Within HSE06 (partly with r2SCAN force constants) + T-matrix and Boltzmann transport, the O vacancy in indium gallium zinc oxide [R3m] (1 × 10²⁰ cm⁻³ defects of charge +2 on oxygen sites surrounded by 1 Ga and 3 In, ordered structural model, at 300 K within the RTA, phonon scattering by carriers ignored) (remark: the same calculation in r2SCAN missed its lab check on dopants that give free carriers; the defect's scattering is probably a little low; the real, disordered material conducts heat much less well; a lower structure may have been missed; this charge state may not be the stable one) is found to have a phonon frequency (below which 50% of the heat is carried) of 1.5 THz and a phonon mean free path (below which 50% of the heat is carried) of 230 nm.
F on O's site in α-Al2O3 [R-3c] (charge +1, no free-carrier scattering, 1e20 defects/cm³, 300 K, relaxation-time approximation) was studied in PBEsol (partly with r2SCAN force constants) + T-matrix and Boltzmann transport (remark: the same calculation in r2SCAN missed its lab check on dopants that give free carriers; the defect's scattering is probably a little low), where its phonon frequency (below which 50% of the heat is carried) equals 4.6 THz and its phonon mean free path (below which 50% of the heat is carried) equals 52 nm.
A H dopant on a N site (H_N) in gallium nitride (uncharged, H shifted off its lattice site, akin to an interstitial next to a vacancy, 1E20 defects per cm³, temperature 300 K, relaxation-time approx.) was studied in PBEsol (partly with r2SCAN force constants) + T-matrix and Boltzmann transport (remark: the same calculation in r2SCAN missed its lab check; from a small supercell, whose images affect the defect strongly), where its phonon frequency (below which 50% of the heat is carried) equals 2.1 THz and its phonon mean free path (below which 50% of the heat is carried) equals 170 nm.
A Nb dopant on a Si site (Nb_Si) in 3C-silicon carbide [F4̄3m] (defects of charge +1 at 1×10²⁰ cm⁻³, 300 K, single-mode relaxation time approximation, no scattering by free electrons or holes) was studied in r2SCAN + T-matrix and Boltzmann transport (remark: this method missed its lab check on dopants that give free carriers; the defect's scattering is probably a little low; may not be converged in the phonon mesh), where its phonon frequency (below which 50% of the heat is carried) equals 2.1 THz and its phonon mean free path (below which 50% of the heat is carried) equals 2300 nm.
La on Ga's site in zinc-blende GaP [F-43m] (neutral, 1e20 defects/cm³, 300 K, relaxation-time approximation) was studied in r2SCAN + T-matrix and Boltzmann transport (remark: this method missed its lab check; rough, as an atom is too loosely held to be harmonic), where its phonon frequency (below which 50% of the heat is carried) equals 2.2 THz and its phonon mean free path (below which 50% of the heat is carried) equals 110 nm.
Within PBEsol (partly with r2SCAN force constants) + T-matrix and Boltzmann transport, a Ge dopant on a Si site (Ge_Si) in β-silicon nitride (BTE-RTA at 300 K, neutral defect density of 1e20 cm^-3) (remark: the same calculation in r2SCAN missed its lab check; this method makes the pure crystal's conductivity far too high) is found to have a phonon frequency (below which 50% of the heat is carried) of 3.4 THz and a phonon mean free path (below which 50% of the heat is carried) of 290 nm.
Within HSE06 (partly with r2SCAN force constants) + T-matrix and Boltzmann transport, substitutional Te (Te_C) in cubic diamond (carbon) (charge state -1, 1 unpaired electron, off-center Te, free-carrier scattering neglected, defect concentration 1×10²⁰ cm⁻³, T = 300 K, RTA) (remark: the same calculation in r2SCAN missed its lab check on dopants that give free carriers; leaves out scattering by the defect's spin or reorientation; from a small supercell, whose images affect the defect strongly) is found to have a phonon frequency (below which 50% of the heat is carried) of 4.8 THz and a phonon mean free path (below which 50% of the heat is carried) of 230 nm.
A H dopant on an As site (H_As) in aluminum arsenide (uncharged, H shifted off its lattice site, akin to an interstitial next to a vacancy, 1E20 defects per cm³, temperature 300 K, relaxation-time approx.) was studied in HSE06 (partly with r2SCAN force constants) + T-matrix and Boltzmann transport (remark: the same calculation in r2SCAN missed its lab check), where its phonon frequency (below which 50% of the heat is carried) equals 1.5 THz and its phonon mean free path (below which 50% of the heat is carried) equals 290 nm.
Within r2SCAN + T-matrix and Boltzmann transport, substitutional Sn (Sn_Ge) in germanium (BTE-RTA at 300 K, neutral defect density of 1e20 cm^-3) (remark: this method missed its lab check) is found to have a phonon frequency (below which 50% of the heat is carried) of 1.3 THz and a phonon mean free path (below which 50% of the heat is carried) of 540 nm.
Within PBEsol (partly with r2SCAN force constants) + T-matrix and Boltzmann transport, a Ta dopant on a B site (Ta_B) in zinc-blende boron phosphide (defect conc. 1E20/cm³, zero charge, 2 unpaired e⁻, temp. 300 K, relaxation-time approx.) (remark: the same calculation in r2SCAN missed its lab check; leaves out scattering by the defect's spin or reorientation; from a small supercell, whose images affect the defect strongly) is found to have a phonon frequency (below which 50% of the heat is carried) of 5.6 THz and a phonon mean free path (below which 50% of the heat is carried) of 81 nm.
Within HSE06 (partly with r2SCAN force constants) + T-matrix and Boltzmann transport, a C dopant on a Mg site (C_Mg) in magnesium oxide (net charge -2, 2 unpaired e⁻, C relaxes off-site to a V-C_i-like complex, 1E20 defects/cc, no scattering by free electrons or holes, 300 K, single-mode relaxation time approximation) (remark: the same calculation in r2SCAN missed its lab check on dopants that give free carriers; the defect's scattering is probably a little low; leaves out scattering by the defect's spin or reorientation) is found to have a phonon frequency (below which 50% of the heat is carried) of 5.9 THz and a phonon mean free path (below which 50% of the heat is carried) of 22 nm.
Substitutional Br (Br_Si) in silicon (defects of charge +1 at 1×10²⁰ cm⁻³, 300 K, single-mode relaxation time approximation, no scattering by free electrons or holes) was studied in r2SCAN + T-matrix and Boltzmann transport (remark: this method missed its lab check on dopants that give free carriers; rough, as its electronic state depends on the k-points), where its phonon frequency (below which 50% of the heat is carried) equals 1.5 THz and its phonon mean free path (below which 50% of the heat is carried) equals 860 nm.
Within HSE06 (partly with r2SCAN force constants) + T-matrix and Boltzmann transport, Hf on Be's site in wurtzite BeO [P63mc] (charge +2, no free-carrier scattering, 1e20 defects/cm³, 300 K, relaxation-time approximation) (remark: the same calculation in r2SCAN missed its lab check on dopants that give free carriers; the defect's scattering is probably a little low; rough, as a distortion around the defect is nearly unstable) is found to have a phonon frequency (below which 50% of the heat is carried) of 11 THz and a phonon mean free path (below which 50% of the heat is carried) of 34 nm.
Within HSE06 (partly with r2SCAN force constants) + T-matrix and Boltzmann transport, a Mn dopant on an Al site (Mn_Al) in aluminum nitride (RTA at 300 K, q = -1, S = 5/2, n_def = 1×10²⁰ cm⁻³, without phonon–carrier scattering) (remark: the same calculation in r2SCAN missed its lab check on dopants that give free carriers; the defect's scattering is probably a little low; leaves out scattering by the defect's spin or reorientation) is found to have a phonon frequency (below which 50% of the heat is carried) of 3.3 THz and a phonon mean free path (below which 50% of the heat is carried) of 490 nm.
H in an interstitial position (Hᵢ) in zinc-blende Ge₀.₅Si₀.₅ (modeled as ordered, q = -1 defects at 1E20/cm³, 300 K, single-mode relaxation-time approximation, no phonon scattering by electrons or holes) was studied in HSE06 (partly with r2SCAN force constants) + T-matrix and Boltzmann transport (remark: the same calculation in r2SCAN missed its lab check on dopants that give free carriers; from a small supercell, whose images affect the defect strongly; the real, disordered material conducts heat much less well), where its phonon frequency (below which 50% of the heat is carried) equals 1.8 THz and its phonon mean free path (below which 50% of the heat is carried) equals 870 nm.
Within HSE06 (partly with r2SCAN force constants) + T-matrix and Boltzmann transport, P on N's site in BN [F-43m] (neutral, 1e20 defects/cm³, 300 K, relaxation-time approximation) (remark: the same calculation in r2SCAN missed its lab check) is found to have a phonon frequency (below which 50% of the heat is carried) of 7.5 THz and a phonon mean free path (below which 50% of the heat is carried) of 480 nm.
An As dopant on a P site (As_P) in indium phosphide (BTE-RTA at 300 K, neutral defect density of 1e20 cm^-3) was studied in r2SCAN + T-matrix and Boltzmann transport (remark: this method missed its lab check), where its phonon frequency (below which 50% of the heat is carried) equals 1.4 THz and its phonon mean free path (below which 50% of the heat is carried) equals 410 nm.
A Si dopant on a Sn site (Si_Sn) in rutile tin dioxide (BTE-RTA at 300 K, neutral defect density of 1e20 cm^-3) was studied in r2SCAN + T-matrix and Boltzmann transport (remark: this method missed its lab check), where its phonon frequency (below which 50% of the heat is carried) equals 2.7 THz and its phonon mean free path (below which 50% of the heat is carried) equals 88 nm.
Within r2SCAN + T-matrix and Boltzmann transport, a Ge dopant on a Ga site (Ge_Ga) in α-gallium oxide (defects of charge +1 at 1×10²⁰ cm⁻³, 300 K, single-mode relaxation time approximation, no scattering by free electrons or holes) (remark: this method missed its lab check on dopants that give free carriers; the defect's scattering is probably a little low) is found to have a phonon frequency (below which 50% of the heat is carried) of 2.6 THz and a phonon mean free path (below which 50% of the heat is carried) of 69 nm.
A Co dopant on an In site (Co_In) in bixbyite indium oxide [Ia3̄] (In site symmetry S₆, defect charge 0, N_def = 1e20 cm^-3, temperature 300 K, relaxation-time approx.) was studied in HSE06 (partly with r2SCAN force constants) + T-matrix and Boltzmann transport (remark: the same calculation in r2SCAN missed its lab check), where its phonon frequency (below which 50% of the heat is carried) equals 1.5 THz and its phonon mean free path (below which 50% of the heat is carried) equals 120 nm.
N in an interstitial position (Nᵢ) in gallium arsenide (defects of charge -1 at 1×10²⁰ cm⁻³, 300 K, single-mode relaxation time approximation, no scattering by free electrons or holes) was studied in r2SCAN + T-matrix and Boltzmann transport (remark: this method missed its lab check on dopants that give free carriers; the defect's scattering is probably a little low; rough, as an atom is too loosely held to be harmonic), where its phonon frequency (below which 50% of the heat is carried) equals 2.3 THz and its phonon mean free path (below which 50% of the heat is carried) equals 69 nm.
An Al dopant on a B site (Al_B) in cubic boron arsenide (BTE-RTA at 300 K, neutral defect density of 1e20 cm^-3) was studied in HSE06 (partly with r2SCAN force constants) + T-matrix and Boltzmann transport (remark: the same calculation in r2SCAN missed its lab check), where its phonon frequency (below which 50% of the heat is carried) equals 3.3 THz and its phonon mean free path (below which 50% of the heat is carried) equals 280 nm.
A Cu dopant on an Al site (Cu_Al) in aluminum antimonide (defects of charge -2 at 1×10²⁰ cm⁻³, 300 K, single-mode relaxation time approximation, no scattering by free electrons or holes) was studied in r2SCAN + T-matrix and Boltzmann transport (remark: this method missed its lab check on dopants that give free carriers; the defect's scattering is probably a little low), where its phonon frequency (below which 50% of the heat is carried) equals 1.4 THz and its phonon mean free path (below which 50% of the heat is carried) equals 280 nm.